PBEsol on rescaled r2SCAN geometries run on IrSi (space group Pnma), cleavage on the (101) plane, MnP-type structure, axes b < a < c, cut between atomic planes 0.98 Å apart, with Si outermost on both sides (remark: not checked against measurements) finished: relaxed cleavage energy (sum over both faces, 1×1 cell) = 4.12 J m-2, unrelaxed work of separation (both surfaces combined) = 4.87 J m-2, σ_max of the rigid traction–separation curve (estimated at the r²SCAN peak position) = 36.6 GPa
r2SCAN+rVV10//rev-vdW-DF2 run on elementary step HCOOH* → HCOO* + H* on CH₂CHCH₂-covered Ir(211) with 1.8 preadsorbed CH₂CHCH₂ per nm², 1.09 nm² of surface per periodic cell (remark: the same calculation in rev-vdW-DF2 missed its lab check on clean surfaces' barriers; the barrier may be too low, as DFT didn't follow the whole path) finished: Ea from the adsorbed reactant = 0.32 eV, reverse barrier height, Eb,rev, from products at infinite separation on the surface = 1.59 eV, TS energy shift, covered minus clean surface, gas-referenced = 0.07 eV